First-principles data

[rev-vdW-DF2] a-SiO2 surface at a coverage of 4.1 OH/nm², band of the O-H stretch of OH bonded to Hf and Si (one mode per cell) at the reacting site before the step O-H* + (O)2HfCl2* → (O)3HfCl* + HCl (earlier: HfCl4 binds at O-H and loses Cl as HCl, then the grafted group loses Cl as HCl to another O-H), supercell cross-section 1.5 nm² (remark: not checked against measurements; one small patch, and a learned potential made the glass): integrated IR absorption intensity per cell, polarised along the surface normal = 62 km/mol